Task: estimate the MACE-MPA-0 (machine-learned potential) result for the (10-10) surface of BaAu6Ge (space group R-3m) (9.8 Å film).
Answer: surface energy σ 0.49 J m⁻²

Task: estimate the BEEF-vdW result for the (010) surface of Ba2IrO3 (space group Immm) (8.0 Å film) (remark: doubtful: it includes the strain energy of another functional's geometry).
Answer: surface energy σ 0.98 J m⁻²

Task: estimate the r²SCAN+SOC result for the (010) surface plane of monoclinic OsSbTe (space group #14) (thickness t = 9.8 Å) (remark: doubtful: it includes the strain energy of another functional's geometry).
Answer: surface energy σ 1.10 J m⁻²

Task: estimate the vdW-DF3-opt1 result for the (100) surface plane of tetragonal YTaGe (space group #129) (thickness t = 8.0 Å) (remark: doubtful: it includes the strain energy of another functional's geometry).
Answer: surface energy σ 1.98 J m⁻²

Q: What does DFT (PBEsol) give for the (100) surface plane of orthorhombic RbHS (rubidium hydrosulfide) (space group #63) (thickness t = 9.8 Å)?
A: The surface energy σ is 0.18 J m⁻².

Q: What does DFT (PBEsol) give for the (100) surface plane of epsilon1-copper germanide (space group #59) (thickness t = 4.2 Å)?
A: The surface energy σ is 1.17 J m⁻².

Task: estimate the MACE-MPA-0 (machine-learned potential) result for the (010) surface plane of monoclinic GaAl2P2Sb (space group #8) (thickness t = 6.0 Å).
Answer: surface energy σ 0.62 J m⁻²

Q: What does DFT (PBEsol) give for the (11-20) surface plane of rhombohedral Ti2AlC (space group #160) (thickness t = 6.1 Å)?
A: The surface energy σ is 2.60 J m⁻².

Task: estimate the SCAN result for the (110) surface plane of rutile (titanium dioxide) (thickness t = 9.8 Å) (remark: doubtful: it includes the strain energy of another functional's geometry).
Answer: surface energy σ 1.02 J m⁻²
Experiment gives TiO2 (rutile, P42/mnm) a mean surface energy of 2.2 J/m² (surface enthalpy).

Q: What does r²SCAN+rVV10 give for the (110) surface of FrInO2 (space group I-42d) (20.2 Å film)?
A: The surface energy σ is 0.92 J m⁻².

Q: What does PET-OMAD-S (machine-learned potential) give for the (11-20) surface plane of rhombohedral MgTi2C (space group #160) (thickness t = 9.2 Å)?
A: The surface energy σ is 2.16 J m⁻².

Q: What does PET-MAD-S 1.6 (machine-learned potential) give for the (11-20) surface plane of rhombohedral Cd3ZnS3Te (space group #160) (thickness t = 12.4 Å)?
A: The surface energy σ is 0.65 J m⁻².

Task: estimate the DFT (PBEsol) result for the (001) surface plane of orthorhombic LaRhSn2 (space group #63) (thickness t = 9.2 Å).
Answer: surface energy σ 1.05 J m⁻²

Q: What does HSE06 hybrid DFT give for the (111) surface of Sc6Al2O (space group Fm-3m) (5.1 Å film) (remark: doubtful: it includes the strain energy of another functional's geometry)?
A: The surface energy σ is 1.35 J m⁻².

Task: estimate the r2SCAN meta-GGA result for the (110) surface of ZrNi2Sn (space group Fm-3m) (8.8 Å film).
Answer: surface energy σ 1.56 J m⁻²

Task: estimate the HSE06 hybrid DFT result for the (010) surface plane of monoclinic Zr2Ti3RuN6 (space group #12) (thickness t = 13.8 Å) (remark: doubtful: it includes the strain energy of another functional's geometry).
Answer: surface energy σ 2.57 J m⁻²